Computed values

WC run on wurtzite CuI (P63mc), +1.6% uniaxial strain along [0001] finished: ΔE vs. the undeformed cell = 1.340 meV/atom, uniaxial stress (+ tensile, − compressive) = 1.029 GPa
DFT-PBEsol run on monoclinic NbO5Ta (Pm, No. 6), -0.8% isotropic strain within the (001) plane finished: ΔE vs. the undeformed cell = 2.310 meV/atom, average in-plane stress (tensile positive) = -3.256 GPa
DFT-r2SCAN run on corundum-type Mg4O9Ta2 (P-3c1, No. 165), +1.5% isotropic strain within the (11-20) plane finished: ΔE vs. the undeformed cell = 4.238 meV/atom, average in-plane stress (tensile positive) = 4.437 GPa
MACE-MPA-0 (machine-learned potential) run on orthorhombic O4TiW (Cmmm, No. 65), +3% isotropic strain within the (010) plane (remark: doubtful: it relaxed to a cell whose proportions differ from the given one's by over 8%) finished: ΔE vs. the undeformed cell = 24.38 meV/atom, average in-plane stress (tensile positive) = 10.89 GPa
PET-MAD-S 1.6 (machine-learned potential) run on alpha-AlLiO2, +1% isotropic strain within the (11-20) plane finished: ΔE vs. the undeformed cell = 1.783 meV/atom, average in-plane stress (tensile positive) = 3.511 GPa
rigid-ion Morse (force field) run on monoclinic O2Sn (C2, No. 5), -2% isotropic strain within the (001) plane finished: ΔE vs. the undeformed cell = 3.114 meV/atom, average in-plane stress (tensile positive) = -0.779 GPa
PET-OMAD-S (machine-learned potential) run on monoclinic CdPb6Se8Zn (P2/m, No. 10), -3% isotropic strain within the (001) plane finished: ΔE vs. the undeformed cell = 9.428 meV/atom, average in-plane stress (tensile positive) = -2.044 GPa
DFT-PBEsol run on CsSrBr3 (Pnma), -2.25% uniaxial strain along [010], other dimensions held finished: ΔE vs. the undeformed cell = 2.433 meV/atom, uniaxial stress (+ tensile, − compressive) = -0.792 GPa
rigid-ion Morse (force field) run on tetragonal Ba2O6TiZr (P4/mmm, No. 123), -3% isotropic strain within the (001) plane finished: ΔE vs. the undeformed cell = 28.86 meV/atom, average in-plane stress (tensile positive) = -11.87 GPa
PET-OMat-S (machine-learned potential) run on rhombohedral CeH6La (R-3m, No. 166), -3.6% (11-20) biaxial strain, out-of-plane dimension fixed finished: ΔE vs. the undeformed cell = 15.51 meV/atom, average in-plane stress (tensile positive) = -7.161 GPa
DFT (LDA) run on LuF3 (P-3m1), +4.5% shear strain between [1-100] and [11-20] finished: ΔE vs. the undeformed cell = 5.795 meV/atom, shear component of the stress tensor = 3.090 GPa
DFT-PBE run on AuGaGeSe4 (I-4), +2.25% shear strain between [001] and [100] finished: ΔE vs. the undeformed cell = 0.961 meV/atom, shear component of the stress tensor = 0.531 GPa
DFT-PBEsol run on wurtzite InSb (P63mc), +1.5% uniaxial strain along [1-100] finished: ΔE vs. the undeformed cell = 1.242 meV/atom, uniaxial stress (+ tensile, − compressive) = 0.816 GPa
MACE-MPA-0 (machine-learned potential) run on trigonal CsF6HfRb (P3m1, No. 156), uniaxial strain ε = +1% along [11-20] finished: ΔE vs. the undeformed cell = 0.145 meV/atom, uniaxial stress (+ tensile, − compressive) = 0.227 GPa
MACE-MPA-0 (machine-learned potential) run on pyrochlore Cd2O7Ta2, uniaxial strain ε = +3% along [110] finished: ΔE vs. the undeformed cell = 7.627 meV/atom, uniaxial stress (+ tensile, − compressive) = 6.025 GPa
SevenNet-0 (machine-learned potential) run on monoclinic Ge4Ni3Pd (Pm, No. 6), uniaxial strain ε = -3% along [100] finished: ΔE vs. the undeformed cell = 2.292 meV/atom, uniaxial stress (+ tensile, − compressive) = -1.720 GPa
DFT-PBEsol run on orthorhombic MgO4SiZn (Imma, No. 74), uniaxial strain ε = -1.2% along [010] finished: ΔE vs. the undeformed cell = 1.157 meV/atom, uniaxial stress (+ tensile, − compressive) = -3.048 GPa
rigid-ion Morse (force field) run on orthorhombic GeLi2O3 (Cmc21, No. 36), +1% (010) biaxial strain, out-of-plane dimension fixed finished: ΔE vs. the undeformed cell = 0.882 meV/atom, average in-plane stress (tensile positive) = 1.258 GPa
PET-OMat-S (machine-learned potential) run on corundum-type In2O3, +1% isotropic strain within the (0001) plane finished: ΔE vs. the undeformed cell = 2.332 meV/atom, average in-plane stress (tensile positive) = 2.776 GPa
CHGNet 0.3.0 (machine-learned potential) run on SbVTe4, sheet, +3% uniaxial strain in its plane, at right angles to a shortest lattice vector (remark: doubtful: it relaxed to a cell whose proportions differ from the given one's by over 8%) finished: ΔE vs. the undeformed cell = 0.840 meV/atom, 2D uniaxial stress σ (positive in tension) = 0.206 N/m
SevenNet-0 (machine-learned potential) run on rhombohedral Sb7Sn (R3m, No. 160), uniaxial strain ε = +1% along [11-20] finished: ΔE vs. the undeformed cell = 0.395 meV/atom, uniaxial stress (+ tensile, − compressive) = 0.405 GPa
DFT-PBEsol run on tetragonal IrNa8O8Pt (P4/m, No. 83), uniaxial strain ε = +3.6% along [110] finished: ΔE vs. the undeformed cell = 3.301 meV/atom, uniaxial stress (+ tensile, − compressive) = 1.968 GPa
PET-OMAD-S+D3(BJ) (machine-learned potential) run on hexagonal ordered W0.5Mo0.5S2 (P-6m2, No. 187), uniaxial strain ε = -1% along [11-20] finished: ΔE vs. the undeformed cell = 1.170 meV/atom, uniaxial stress (+ tensile, − compressive) = -2.347 GPa
optB88-vdW run on Al2AsSb (R3m), +2% uniaxial strain along [11-20] finished: ΔE vs. the undeformed cell = 2.887 meV/atom, uniaxial stress (+ tensile, − compressive) = 1.699 GPa